Calculated properties

According to r2SCAN, Zr3TiNb3N8 [R-3m] has a mean atomic volume of 11.6 A^3/atom.

According to r2SCAN, W<sub>3</sub>B<sub>2</sub> [Immm, no. 71] has a mean atomic volume of 11.7 A^3/atom.

At the r2SCAN+U level, Sr4Fe3WO12 [P4/mmm] shows a mean atomic volume of 12.1 A^3/atom.

According to r2SCAN, Ag<sub>3</sub>AuSe<sub>3</sub> [P-1, no. 2] has a mean atomic volume of 22.7 A^3/atom.

According to r2SCAN, YNiB<sub>4</sub> [I4/mmm, no. 139] has a mean atomic volume of 10.0 A^3/atom.

At the r2SCAN level, Tc<sub>2</sub>Al [I4/mmm, no. 139] shows a mean atomic volume of 13.9 A^3/atom.

At the r2SCAN+rVV10 level, Ba<sub>8</sub>AuBi<sub>5</sub> [I-4, no. 82] shows a mean atomic volume of 41.8 A^3/atom.

At the r2SCAN level, Ni<sub>6</sub>CuAl<sub>5</sub> [Immm, no. 71] shows a mean atomic volume of 11.6 A^3/atom.

According to r2SCAN+U+rVV10, PbHgMn<sub>2</sub>Cl<sub>8</sub> [P2/m, no. 10] has a mean atomic volume of 25.1 A^3/atom.

According to r2SCAN, ScMg<sub>14</sub>Ag [P4/mmm, no. 123] has a mean atomic volume of 21.9 A^3/atom.

At the r2SCAN level, RaY₂Si₂S₈ [Cc] shows a mean atomic volume of 24.3 A^3/atom.

At the r2SCAN level, PbGaTaO<sub>5</sub> [C2/c, no. 15] shows a mean atomic volume of 13.9 A^3/atom.

According to r2SCAN+rVV10, C13H9CuN3O3S2 [P-1] has a mean atomic volume of 10.8 A^3/atom.

At the r2SCAN level, Rh<sub>2</sub>ZnSi [P4/mmm, no. 123] shows a mean atomic volume of 13.0 A^3/atom.

At the r2SCAN+U level, CaTi<sub>3</sub>(BO<sub>3</sub>)<sub>4</sub> [C2, no. 5] shows a mean atomic volume of 10.3 A^3/atom.

At the r2SCAN+rVV10 level, Ca<sub>2</sub>MgBr<sub>6</sub> [C2/m, no. 12] shows a mean atomic volume of 30.4 A^3/atom.